When a shorted capacitor of wurtzite Al0.86Sc0.14N (0001) between V-ended VN(111) electrodes (8 cation planes thick, ordered alloy with zigzag chains of the rarer cation, rock-salt VN strained to fit the film, abrupt single-domain model, at the interface that the polarization points away from) is calculated with r²SCAN+rVV10 (remark: not checked against measurements), the density of atomic contacts across the interface between film-side N and electrode-side V is 19.7 per nm², the shortest N(film)–V(electrode) distance is 2.07 angstrom, the average N–V contact length (N in the film, V in the electrode) is 2.21 angstrom, the density of atomic contacts across the interface between film-side Al and electrode-side V is 21.4 per nm², the shortest Al(film)–V(electrode) distance is 2.54 angstrom and the average Al–V contact length (Al in the film, V in the electrode) is 2.87 angstrom.